Computed values

Al1 O4 V1 (P2/c) (pressure: 3 GPa) was studied in hybrid DFT (HSE06), where its theoretical energy band gap equals 2.82 eV.
Within DFT (LDA), Al3 As1 In1 P3 (Pmm2) is found to have a theoretical energy band gap of 1.35 eV.
Within LDA (VWN), Pd2 Sb1 Si1 Sr1 (I4mm) is found to have a theoretical energy band gap of 0.00 eV.
Sc2InAlN4 (Pm) was studied in AM05, where its theoretical energy band gap equals 1.88 eV.
Within DFT-PBEsol, In2 O1 Ti6 (P4/mmm) is found to have a theoretical energy band gap of 0.00 eV.
At3 Ca1 Na1 (P6₃/mmc) (pressure: 2 GPa) was studied in hybrid DFT (HSE06), where its theoretical energy band gap equals 2.34 eV.
Ge3 O8 Si1 (P-4) was studied in HISS, where its theoretical energy band gap equals 7.23 eV.
CaY2Pt3 (P4/mmm) was studied in OFR2, where its theoretical energy band gap equals 0.00 eV.